DFT results

* S7Sn3TeZr in P3m1, no. 156: HSE06+D3(BJ) DOS within ~0.4 eV of EF 0.141 states/eV per atom
* Bi2O8SbV in I-4, no. 82: PBEsol hole eff. mass (directional harmonic avg.) 1.218 m_e, highest zone-center phonon frequency of the computed cell 773.6 cm^-1